Calculated properties

tetragonal Fe$_5$Ge$_2$B in I4/mcm, no. 140 by r²SCAN (remark: the magnetic order is undecided) → max. atomic moment 2.40 Bohr magnetons, volume magnetization μ$_{0M}$ 1.43 T, abs(P(E$_F$)) 45 %, magnetic energy difference ΔE = E$_{other}$ − E$_{FM}$ (lowest-energy other order) 1 meV per magnetic atom
monoclinic Ca$_8$Fe$_3$N$_8$ in C2/m, no. 12 by r²SCAN → max. atomic moment 2.45 Bohr magnetons, volume magnetization μ$_{0M}$ 0.08 T, abs(P(E$_F$)) 100 %, magnetic energy difference ΔE = E$_{other}$ − E$_{FM}$ (lowest-energy other order) -14 meV per magnetic atom